We ran r²SCAN on Ba₃Pd₂PtMn₃Ga₃ (Cm) and found that its density is 6.624 g/cm³, its mean distance to the nearest neighbour is 2.748 Å, its lattice constant a is 7.763 Å, its lattice constant b is 13.45 Å, its lattice constant c is 6.293 Å and its β of the conventional cell is 114.3 °.
We ran WC on InGa₃Al₂P₆ (C2) (remark: doubtful: it includes the strain energy of another functional's geometry) and found that its energy of formation is -0.4 eV/atom.